First-principles data

## niobium iron antimonide in F-43m, #216, (110)-oriented surface, NbFeSb-terminated, with NbFeSb beneath
DFT-r2SCAN results
calculated surface band gap: 0.00 eV

## Sr₇Hf(BO₃)₆ in R-3, #148, (31-42)-oriented surface, terminated by 2 O, with O and BO beneath
DFT-r2SCAN results
calculated surface band gap: 3.09 eV

## chalcopyrite CdSnP2 in I-42d, (101) surface, ending in half a plane of P over Cd, P and Sn
r2SCAN+rVV10 results
calculated surface band gap: 0.81 eV

## C₇H₇KO₆S in P-1, #2, (001)-oriented surface, terminated by 2 O, with K beneath
r2SCAN+rVV10 results
calculated surface band gap: 3.58 eV

## bismuth oxyselenide in C2/c, #15, (110)-oriented surface, Se-terminated, with Bi beneath
r2SCAN+rVV10 results
calculated surface band gap: 1.27 eV

## GaS₂ in P-1, #2, (010)-oriented surface, S-terminated, with S and 2 Ga beneath
r2SCAN+rVV10 results
calculated surface band gap: 1.40 eV

## manganese metasilicate in P2₁/c, #14, (010)-oriented surface, MnO₂-terminated, with Mn beneath
r2SCAN+U results
calculated surface band gap: 3.26 eV

## Sr2RhF8 in C2/m, (010) surface, ending in 2 F over Sr2RhF4
DFT-r2SCAN results
calculated surface band gap: 0.15 eV